DFT results

compound; system; theory; remark; result
reaction RuO(dmbd)* → RuO* + dmbd* on Ru(10-11); dmbd: 2,3-dimethylbutadiene; harmonic transition-state theory on optB88-vdW//rev-vdW-DF2; "the same calculation in rev-vdW-DF2 missed its lab check on barriers; the barrier may be far too high, as the path may not begin at the reactant's lowest pose; an earlier saddle may be higher; only an estimate, as no saddle converged"; "log10 of the forward rate coefficient in s⁻¹ at 200 °C -1.5; log10 of the forward rate coefficient in s⁻¹ at 300 °C 1.1; log10 of the forward rate coefficient in s⁻¹ at 400 °C 2.8; log10(k_rev/s⁻¹) at 300 °C, per site at unit coverages 0.1"
Br-transfer step from adsorbed AlH2Br to the Mo(110) surface, AlH2Br* → AlH2* + Br*; -; harmonic transition-state theory on r²SCAN+rVV10//rev-vdW-DF2; "the same calculation in rev-vdW-DF2 missed its lab check on barriers; only an estimate, as no saddle converged"; "log10 of the forward rate coefficient in s⁻¹ at 200 °C 12.4; log10 of the forward rate coefficient in s⁻¹ at 300 °C 12.6; log10 of the forward rate coefficient in s⁻¹ at 400 °C 12.8; log10(k_rev/s⁻¹) at 300 °C, per site at unit coverages 8.6; log10 of the reaction probability per gas-surface collision at 300 °C 0.0"
the reaction cyclo[CCCH2CH2CCCH2CH]* → CCH2CH2CCCH2CHC* on Ir(111); -; harmonic transition-state theory on r²SCAN+rVV10//rev-vdW-DF2; the same calculation in rev-vdW-DF2 missed its lab check on barriers; "log10 of the forward rate coefficient in s⁻¹ at 200 °C 2.9; log10 of the forward rate coefficient in s⁻¹ at 300 °C 4.7; log10 of the forward rate coefficient in s⁻¹ at 400 °C 6.0; lg(k_rev/s⁻¹) at 300 °C -3.9"
dissociation step *Rh(CH2CHCH)(CO)2 → *Rh(CO)2 + *CH2CHCH on the (211) facet of Rh; -; harmonic transition-state theory on optB88-vdW//rev-vdW-DF2; the same calculation in rev-vdW-DF2 missed its lab check on barriers; "log10 of the forward rate coefficient in s⁻¹ at 200 °C 9.5; log10 of the forward rate coefficient in s⁻¹ at 300 °C 10.1; log10 of the forward rate coefficient in s⁻¹ at 400 °C 10.5; log10(k_rev/s⁻¹) at 300 °C, per site at unit coverages 10.2"